Relaxed structures from a DFT study of these cases:
- Sc in place of one Si atom in the top plane of the Si-terminated C49-TiSi2(021) surface; axes a < c < b
- Sc in place of one Si atom 0.3 Å below the Si-terminated C49-TiSi2(021) surface; axes a < c < b
- Sc in place of one Si atom 5.1 Å below the Si-terminated C49-TiSi2(021) surface; axes a < c < b
- Sc in place of one Si atom 5.4 Å below the Si-terminated C49-TiSi2(021) surface; axes a < c < b

They can include metastable forms, forms that only their symmetry keeps from distorting, and reference structures, such as a clean host or a free molecule. Many lattices were held, and may come from another functional. Learned potentials proposed many of the starting structures, and made any amorphous part.

A slab (1 Sc, 47 Si and 24 Ti atoms), relaxed in rev-vdW-DF2 with the first 24 atoms held:
72
Lattice="9.3262 0 0 -3.2944 8.7249 0 0 0 25.3" pbc="T T F"
Si 5.663 0.383 5.5
Si 7.674 3.291 5.5
Si 0.358 6.2 5.5
Si 3.088 2.163 5.871
Si 5.099 5.072 5.871
Si -2.217 7.98 5.871
Ti 8.273 0.728 6.526
Ti 0.958 3.636 6.526
Ti 2.968 6.545 6.526
Ti 5.544 2.615 6.798
Ti -1.771 5.523 6.798
Ti 0.239 8.431 6.798
Si 1.403 1.179 7.454
Si 3.414 4.087 7.454
Si 5.425 6.996 7.454
Si 6.144 0.051 7.824
Si 8.154 2.959 7.824
Si 0.839 5.868 7.824
Si 4.296 1.328 8.66
Si 6.307 4.237 8.66
Si -1.009 7.145 8.66
Si 9.037 0.2 9.031
Si 1.721 3.109 9.031
Si 3.732 6.017 9.031
Ti 6.915 1.668 9.703
Ti -0.401 4.575 9.703
Ti 1.611 7.483 9.698
Ti 2.172 0.647 10.005
Ti 4.185 3.554 10.003
Ti 6.195 6.463 10.003
Si 0.047 2.117 10.635
Si 2.06 5.024 10.64
Si 4.07 7.931 10.64
Si 4.78 0.997 10.982
Si 6.789 3.903 10.986
Si -0.528 6.81 10.982
Si 2.95 2.264 11.863
Si 4.952 5.173 11.851
Si -2.359 8.075 11.863
Si 7.673 1.147 12.236
Si 0.354 4.051 12.236
Si 2.371 6.957 12.239
Ti 5.55 2.606 12.841
Ti -1.761 5.52 12.84
Ti 0.252 8.424 12.822
Ti 0.806 1.592 13.139
Ti 2.832 4.506 13.155
Ti 4.828 7.392 13.154
Si 6.004 0.155 13.816
Si 7.999 3.067 13.842
Si 0.692 5.962 13.817
Si 3.471 1.856 14.182
Si 5.474 4.812 14.162
Si -1.791 7.73 14.182
Si 8.946 0.283 15.003
Si 1.612 3.167 15.004
Si 3.708 6.032 15.223
Si 0.992 7.912 15.442
Si 6.3 2.108 15.508
Si -1.03 4.996 15.505
Ti 4.142 3.507 15.9
Ti 6.224 6.52 15.899
Ti 2.13 0.678 16.029
Ti 3.482 8.35 16.25
Ti -0.528 2.514 16.312
Ti 1.46 5.43 16.251
Si 4.674 1.015 17.01
Si -0.583 6.903 17.009
Si 6.596 4.04 17.079
Si 9.124 0.008 17.329
Si 1.933 3.098 17.33
Sc 4.286 5.633 17.818

A slab (1 Sc, 47 Si and 24 Ti atoms), relaxed in rev-vdW-DF2 with the first 24 atoms held:
72
Lattice="9.3262 0 0 -3.2944 8.7249 0 0 0 25.3" pbc="T T F"
Si 5.663 0.383 5.5
Si 7.674 3.291 5.5
Si 0.358 6.2 5.5
Si 3.088 2.163 5.871
Si 5.099 5.072 5.871
Si -2.217 7.98 5.871
Ti 8.273 0.728 6.526
Ti 0.958 3.636 6.526
Ti 2.968 6.545 6.526
Ti 5.544 2.615 6.798
Ti -1.771 5.523 6.798
Ti 0.239 8.431 6.798
Si 1.403 1.179 7.454
Si 3.414 4.087 7.454
Si 5.425 6.996 7.454
Si 6.144 0.051 7.824
Si 8.154 2.959 7.824
Si 0.839 5.868 7.824
Si 4.296 1.328 8.66
Si 6.307 4.237 8.66
Si -1.009 7.145 8.66
Si 9.037 0.2 9.031
Si 1.721 3.109 9.031
Si 3.732 6.017 9.031
Ti 6.914 1.668 9.703
Ti -0.402 4.576 9.703
Ti 1.611 7.482 9.703
Ti 2.175 0.645 10.009
Ti 4.186 3.553 10.002
Ti 6.197 6.463 10.002
Si 0.048 2.116 10.634
Si 2.06 5.025 10.634
Si 4.069 7.931 10.634
Si 4.776 0.996 10.988
Si 6.785 3.906 10.987
Si -0.529 6.814 10.988
Si 4.945 5.178 11.837
Si 2.952 2.264 11.866
Si -2.359 8.072 11.867
Si 7.672 1.142 12.22
Si 0.358 4.052 12.22
Si 2.37 6.958 12.234
Ti 5.544 2.613 12.847
Ti -1.77 5.523 12.847
Ti 0.243 8.429 12.851
Ti 0.816 1.585 13.144
Ti 2.836 4.503 13.145
Ti 4.831 7.389 13.146
Si 5.999 0.147 13.813
Si 8.01 3.059 13.804
Si 0.697 5.969 13.814
Si 3.476 1.878 14.205
Si 5.44 4.836 14.163
Si -1.813 7.718 14.205
Si 8.945 0.263 14.989
Si 1.63 3.172 14.989
Si 3.68 6.053 15.199
Si 6.313 2.111 15.447
Si -1.029 4.981 15.448
Si 1.012 7.897 15.453
Ti 2.134 0.674 16.048
Ti 4.17 3.573 15.965
Ti 6.173 6.47 15.965
Ti 1.446 5.394 16.2
Ti 3.507 8.375 16.2
Ti -0.507 2.499 16.269
Si 4.657 1.242 17.018
Si 6.689 3.972 17.012
Si -0.8 6.838 17.018
Si 9.114 0.04 17.315
Si 1.898 3.092 17.315
Sc 1.347 7.665 18.16

A slab (1 Sc, 47 Si and 24 Ti atoms), relaxed in rev-vdW-DF2 with the first 24 atoms held:
72
Lattice="9.3262 0 0 -3.2944 8.7249 0 0 0 25.3" pbc="T T F"
Si 5.663 0.383 5.5
Si 7.674 3.291 5.5
Si 0.358 6.2 5.5
Si 3.088 2.163 5.871
Si 5.099 5.072 5.871
Si -2.217 7.98 5.871
Ti 8.273 0.728 6.526
Ti 0.958 3.636 6.526
Ti 2.968 6.545 6.526
Ti 5.544 2.615 6.798
Ti -1.771 5.523 6.798
Ti 0.239 8.431 6.798
Si 1.403 1.179 7.454
Si 3.414 4.087 7.454
Si 5.425 6.996 7.454
Si 6.144 0.051 7.824
Si 8.154 2.959 7.824
Si 0.839 5.868 7.824
Si 4.296 1.328 8.66
Si 6.307 4.237 8.66
Si -1.009 7.145 8.66
Si 9.037 0.2 9.031
Si 1.721 3.109 9.031
Si 3.732 6.017 9.031
Ti 6.915 1.67 9.699
Ti -0.402 4.577 9.701
Ti 1.607 7.483 9.699
Ti 2.176 0.648 10.006
Ti 4.183 3.552 10.006
Ti 6.194 6.464 10.004
Si 0.053 2.123 10.637
Si 2.054 5.017 10.637
Si 4.063 7.937 10.629
Si 4.782 0.993 10.983
Si 6.793 3.902 10.987
Si -0.524 6.808 10.987
Si 2.97 2.246 11.886
Si 4.966 5.164 11.858
Si -2.349 8.07 11.86
Si 7.677 1.159 12.222
Si 2.354 6.95 12.221
Si 0.355 4.053 12.25
Ti 5.552 2.615 12.842
Ti 0.242 8.424 12.842
Ti -1.751 5.508 12.853
Ti 0.82 1.591 13.134
Ti 2.823 4.488 13.134
Ti 4.826 7.408 13.115
Si 5.995 0.154 13.782
Si 7.994 3.063 13.866
Si 0.685 5.981 13.867
Si 5.518 4.813 14.179
Si -1.822 7.675 14.181
Si 3.516 1.868 14.25
Si 8.941 0.271 14.956
Si 1.626 3.174 15.033
Si 3.629 6.082 14.957
Si 6.229 2.05 15.478
Si 1.011 7.991 15.476
Si -1.037 5.015 15.61
Ti 2.039 0.635 15.932
Ti 4.147 3.685 15.933
Ti 6.142 6.499 15.983
Ti 3.532 8.305 16.171
Ti -0.531 2.505 16.301
Ti 1.49 5.427 16.302
Si 6.583 3.87 17.071
Si -0.563 7.016 17.07
Si 9.135 0.087 17.278
Si 3.872 5.966 17.278
Si 1.996 2.918 17.363
Sc 4.478 1.2 17.466

A slab (1 Sc, 47 Si and 24 Ti atoms), relaxed in rev-vdW-DF2 with the first 24 atoms held:
72
Lattice="9.3262 0 0 -3.2944 8.7249 0 0 0 25.3" pbc="T T F"
Si 5.663 0.383 5.5
Si 7.674 3.291 5.5
Si 0.358 6.2 5.5
Si 3.088 2.163 5.871
Si 5.099 5.072 5.871
Si -2.217 7.98 5.871
Ti 8.273 0.728 6.526
Ti 0.958 3.636 6.526
Ti 2.968 6.545 6.526
Ti 5.544 2.615 6.798
Ti -1.771 5.523 6.798
Ti 0.239 8.431 6.798
Si 1.403 1.179 7.454
Si 3.414 4.087 7.454
Si 5.425 6.996 7.454
Si 6.144 0.051 7.824
Si 8.154 2.959 7.824
Si 0.839 5.868 7.824
Si 4.296 1.328 8.66
Si 6.307 4.237 8.66
Si -1.009 7.145 8.66
Si 9.037 0.2 9.031
Si 1.721 3.109 9.031
Si 3.732 6.017 9.031
Ti 6.896 1.68 9.613
Ti -0.417 4.606 9.695
Ti 1.575 7.488 9.695
Ti 2.181 0.653 10.002
Ti 4.174 3.562 9.988
Ti 6.192 6.454 10.002
Si 0.094 2.157 10.592
Si 2.038 5.038 10.634
Si 4.047 7.876 10.592
Si 4.849 1.017 11.029
Si 6.793 3.829 11.029
Si -0.579 6.848 10.994
Si 2.985 2.276 11.86
Si 4.957 5.128 11.86
Si -2.439 8.134 11.897
Si 0.294 4.082 12.233
Si 2.317 7.007 12.233
Sc 7.66 1.152 12.297
Ti 5.443 2.684 12.944
Ti -1.81 5.579 12.861
Ti 0.173 8.448 12.861
Ti 0.897 1.685 13.183
Ti 2.78 4.525 13.158
Ti 4.773 7.29 13.183
Si 0.64 6.005 13.848
Si 5.86 0.142 13.926
Si 7.969 3.192 13.926
Si 3.393 1.93 14.241
Si 5.425 4.868 14.241
Si -1.862 7.734 14.251
Si 8.85 0.329 14.94
Si 1.566 3.252 15.054
Si 3.542 6.111 15.054
Si -1.101 5.087 15.538
Si 0.884 7.958 15.538
Si 6.219 2.148 15.58
Ti 2.031 0.731 16.037
Ti 4.079 3.628 16.044
Ti 6.065 6.567 16.037
Ti 1.392 5.485 16.333
Ti -0.588 2.586 16.354
Ti 3.405 8.361 16.354
Si 4.578 1.092 17.091
Si 6.627 4.056 17.091
Si -0.722 6.946 17.111
Si 9.068 0.179 17.289
Si 1.79 3.081 17.368
Si 3.781 5.962 17.368

A slab (1 Sc, 47 Si and 24 Ti atoms), relaxed in rev-vdW-DF2 with the first 24 atoms held:
72
Lattice="9.3262 0 0 -3.2944 8.7249 0 0 0 25.3" pbc="T T F"
Si 5.663 0.383 5.5
Si 7.674 3.291 5.5
Si 0.358 6.2 5.5
Si 3.088 2.163 5.871
Si 5.099 5.072 5.871
Si -2.217 7.98 5.871
Ti 8.273 0.728 6.526
Ti 0.958 3.636 6.526
Ti 2.968 6.545 6.526
Ti 5.544 2.615 6.798
Ti -1.771 5.523 6.798
Ti 0.239 8.431 6.798
Si 1.403 1.179 7.454
Si 3.414 4.087 7.454
Si 5.425 6.996 7.454
Si 6.144 0.051 7.824
Si 8.154 2.959 7.824
Si 0.839 5.868 7.824
Si 4.296 1.328 8.66
Si 6.307 4.237 8.66
Si -1.009 7.145 8.66
Si 9.037 0.2 9.031
Si 1.721 3.109 9.031
Si 3.732 6.017 9.031
Ti 6.922 1.662 9.747
Ti -0.415 4.597 9.721
Ti 1.584 7.49 9.721
Ti 2.268 0.692 9.916
Ti 6.186 6.358 9.916
Ti 4.166 3.568 10.046
Si 0.063 2.193 10.681
Si 2.028 5.046 10.657
Si 4.003 7.891 10.681
Si 4.755 1.016 11.021
Si 6.761 3.918 11.021
Si -0.702 6.933 11.004
Sc -2.851 8.418 11.633
Si 2.898 2.247 11.92
Si 4.953 5.22 11.92
Si 7.603 1.191 12.347
Si 0.292 4.14 12.272
Si 2.262 6.989 12.272
Ti 5.492 2.651 12.902
Ti -1.852 5.579 12.894
Ti 0.158 8.486 12.894
Ti 2.769 4.533 13.175
Ti 0.761 1.764 13.336
Ti 4.651 7.39 13.336
Si 5.888 0.193 13.883
Si 7.931 3.148 13.882
Si 0.592 6.038 13.881
Si -2.008 7.836 14.141
Si 3.405 1.946 14.286
Si 5.414 4.852 14.286
Si 8.849 0.33 15.101
Si 1.57 3.287 15.102
Si 3.511 6.095 15.102
Si 6.207 2.157 15.537
Si -1.13 5.102 15.543
Si 0.859 7.98 15.543
Ti 2.017 0.735 16.086
Ti 4.065 3.637 16.103
Ti 6.057 6.578 16.086
Ti -0.616 2.589 16.347
Ti 3.392 8.387 16.347
Ti 1.37 5.5 16.391
Si 4.6 1.123 17.083
Si 6.606 4.025 17.083
Si -0.722 6.946 17.106
Si 9.046 0.194 17.426
Si 1.747 3.089 17.412
Si 3.76 5.999 17.412
